At the r²SCAN on r²SCAN+rVV10 geometries level, the reaction Si-O + HF → Si-F + H-O of one molecule with one Si-O bond in amorphous SiO2 (mean over 3 typical bonds) (remark: barely checked against measurements; a learned potential made the glass; probably about 0.2 eV too low, to judge by coupled cluster on molecules) shows a ΔE‡ (relative to the separated gas molecule and glass) of 1.03 eV and a ΔE‡ relative to the molecule's lowest minimum beside the bond of 1.32 eV.
At the rev-vdW-DF2//r²SCAN+rVV10 level, the reaction [C6H4N3]* + Ru(tmm)(CO)3 → [C6H4N3]Ru(tmm)(CO)2* + CO (Ru(tmm)(CO)3 = tricarbonyl(trimethylenemethane)ruthenium) at a full inhibitor layer of benzotriazole (bound by benzotriazole → C6H4N3* + ½ H2; 4.7 per nm²), less one molecule per cell, on bare Cu(111) (1.48 nm² cell) (remark: not checked against measurements) shows a TS energy relative to separated reactants of 1.95 eV, an ETS − EIS, with the adsorbed state as initial state (IS) of 2.42 eV, a final-state energy with products adsorbed, relative to reactants at infinite separation of 0.88 eV and a ΔE_rxn (separated reactants → separated products) of 1.57 eV.
At the r²SCAN+rVV10 level, the reaction Mo(C6H6)* + H2 → MoH(C6H6)* + H* (with that H on an atom that held the fragment, with further changes of bonds) on amorphous Si3N4 with 4.3 NH2 and 4.3 NH per nm², carrying the product of Mo(C6H6)2 → Mo(C6H6)* + C6H6 (lateral cell area: 1.16 nm²) (remark: not checked against measurements; a lower path may exist; its edge-sharing tetrahedra may be unusually reactive; one patch of a glass that a learned potential made; the precursor's own reaction is doubtful; the slab has a lower form) shows a TS energy relative to separated reactants of 1.33 eV.
At the optB88-vdW//r²SCAN+rVV10 level, the reaction HfCl4 → HfCl3* + Cl* at a full inhibitor layer of butanoic acid (bound by nPrCOOH → C4H7O2* + ½ H2; 6.3 per nm²) on clean Ru(0001) (lateral cell area: 1.57 nm²) (remark: not checked against measurements; from a constrained structure, not a true saddle; the inhibitors move aside, over an unknown barrier) shows a TS energy relative to separated reactants of 2.88 eV, an ETS − EIS, with the adsorbed state as initial state (IS) of 3.33 eV and a transition-state destabilization by the inhibitor (positive if raised), inhibited minus uninhibited surface at their respective best sites of 5.12 eV.
At the r²SCAN+rVV10 level, the reaction Mo(MeCp)(CO)2(NO) → O* + C8H7MoNO2* (Mo(MeCp)(CO)2(NO) = dicarbonyl(methylcyclopentadienyl)(nitrosyl)molybdenum) at a full inhibitor layer of bis(dimethylamino)dimethylsilane (bound by SiMe2(NMe2)2 → SiC4H12N* + C2H6N*; 1.3 per nm²) on clean W(110) (lateral cell area: 1.48 nm²) (remark: not checked against measurements; an unconfirmed saddle; the inhibitors move aside, over an unknown barrier) shows a TS energy relative to separated reactants of -0.74 eV.
According to r²SCAN+rVV10, the reaction MoF6 → MoF5* + F* on bare amorphous Al2O3 surface (lateral cell area: 1.11 nm²) (remark: this method missed its lab check on barriers; a higher saddle may lie on the way; one patch of a glass that a learned potential made) has a TS energy relative to separated reactants of -2.47 eV.
At the r²SCAN+rVV10 level, the reaction MoO2Br2 → MoO2Br* + Br* at a full inhibitor layer of butanethiol (bound by BuSH → C4H9S* + ½ H2; 5.6 per nm²), less one molecule per cell, on bare TiN(100) surface (lateral cell area: 1.78 nm²) (remark: not checked against measurements; from a constrained structure, not a true saddle; the inhibitors move aside, over an unknown barrier; the reference layer relaxed to a lower form; the top may be a constrained point on the way into the layer) shows a TS energy relative to separated reactants of 0.02 eV and a transition-state destabilization by the inhibitor (positive if raised), inhibited minus uninhibited surface at their respective best sites of 4.22 eV.
According to r²SCAN on r²SCAN+rVV10 geometries, the reaction Si-H + NH3 → Si-NH2 + H2 of one molecule with one Si-H bond in amorphous SiC:H dielectric whose H atomic fraction is 42% (represented by Si40C44H60) (at one 1.48 Å bond picked as typical, with the attacked Si bonded to 1 H, 1 C and 2 Si, and the leaving H to 1 Si) (remark: barely checked against measurements; the glass is a bond-switching model; probably about 0.2 eV too low, to judge by coupled cluster on molecules; a higher saddle may lie on the way) has a ΔE‡ (relative to the separated gas molecule and glass) of 2.51 eV and a ΔE‡ relative to the molecule's lowest minimum beside the bond of 2.44 eV.
At the PBE0-D3(BJ) on r²SCAN+rVV10 geometries level, the reaction Hf-O + NH3 → Hf-NH2 + H-O of one molecule with one Hf-O bond in HfO2 with an amorphous structure (one bond selected for low TS and product energies, r = 1.92 Å, CN(attacked Hf) = 7 O, CN(leaving O) = 2 Hf, angle at the leaving atom 113°) (remark: barely checked against measurements; a learned potential made the glass; other bonds change too; probably about 0.2 eV too low, to judge by coupled cluster on molecules; the search is unsure in glasses with a metal; the attacked bond doesn't fully break) shows a ΔE‡ (relative to the separated gas molecule and glass) of 0.00 eV.